First-principles data

Crystal, Space group, System, Functional, Remark, Result
La₂IrPdZn, P4/nmm, -, r²SCAN, -, NN Pd–Zn separation 2.63 Å; NN La–Ir separation 2.70 Å
LaBiOSe₂, P4/nmm, -, GW (G0W0 from r²SCAN), -, computed direct band gap 1.18 eV; Z_VBM 0.76; QP renormalization factor Z_CBM 0.77; computed band gap including spin-orbit coupling 0.64 eV; computed direct band gap with SOC 0.64 eV
La₂MgO₄, Cmce, -, r²SCAN shifted to the HSE06 gap, -, static refractive index n(0) 2.03; electronic dielectric constant 4.12; refractive index at 589 nm 2.07; Δn(λ → ∞) 0.097; birefringence (λ = 589 nm) 0.102; constringence 38
Co₅Zn₄, I4/mmm, -, r²SCAN, -, small-sphere absorption in water over the 400–700 nm range 20 μm²/μm³; small-sphere absorption in water over the 700–1350 nm range 5.4 μm²/μm³
Zr5Ru6Zn, Immm, -, r²SCAN, -, "unscreened Drude plasma energy 4.34 eV; minimum principal-axis bare plasma energy ħω_p,min 4.09 eV; lowest plasmon excitation energy 12.89 eV; αs (opaque sample) 46 %; VLT (10 nm film) 21 %; width of the hyperbolic frequency range 0.00 eV"
Sr₂TiNbO₆, P4/mmm, -, r²SCAN+U, -, Ti quadrupolar coupling magnitude 7.18 MHz; highest ν_NQR(Ti) 1.54 MHz; principal component of the electric field gradient at the niobium site 1.48 ×10²¹ V/m²; asymmetry parameter η of the Nb EFG tensor 0.00; Nb quadrupolar coupling magnitude 11.5 MHz; highest ν_NQR(Nb) 1.91 MHz
RhPd3Ge4, Pm, -, r²SCAN, -, average volume per atom 16 A^3/atom
YBiRu₂O₇, Imma, -, r²SCAN, -, conduction-band effective mass 2.20 m0
Ba₂Zn₂Al, C2/m, -, r²SCAN, -, Fermi-level DOS projected onto Ba 5d orbitals (per eV per Ba atom) 1.05; Fermi-level DOS projected onto Zn 3d orbitals (per eV per Zn atom) 0.011; Fermi-level DOS projected onto Al 3p orbitals (per eV per Al atom) 0.95
Ce3Pm2HoN6, C2/m, -, HSE06, 4f levels left out, computed bandgap 0.0 eV
monoclinic potassium hexachlorostannate(IV), -, -, r²SCAN+rVV10, -, conduction-band density-of-states effective mass 0.69 m0; effective density of states in the conduction band at room temperature 1.4e+19 per cm³; splitting between the lowest and second-lowest conduction bands 0.70 eV; effective mass (holes) 3.3 m0; mh* (DOS) 8.1 m0; effective density of states at the valence band edge at room temperature 5.8e+20 per cm³
La4IrSi, P21/m, 193Ir Mössbauer spectrum, r²SCAN, -, Ir isomer shift relative to Ir metal 2.86 mm/s
Y₂Ni₃PtAs₄, P-4m2, -, r²SCAN, -, As 4s orbital occupancy per atom 1.6; band center ε_4s − EF of occupied As states -12.22 eV; As 4p orbital occupancy per atom 3.7; band center ε_4p − EF of occupied As states -4.74 eV
TbAuSn, P6₃mc, -, r²SCAN, -, "unscreened Drude plasma energy 1.60 eV; minimum principal-axis bare plasma energy ħω_p,min 1.07 eV; lowest plasmon excitation energy 13.38 eV; αs (opaque sample) 49 %; VLT (10 nm film) 14 %; width of the hyperbolic frequency range 0.00 eV"
NaAgZrTe₃, P2₁/m, -, HSE06, -, computed direct band gap 0.60 eV; computed band gap including spin-orbit coupling 0.36 eV; computed direct band gap with SOC 0.46 eV
Ca₂Ag₅Zn₂Al, P4/mbm, -, r²SCAN, -, formation enthalpy -0.2 eV/atom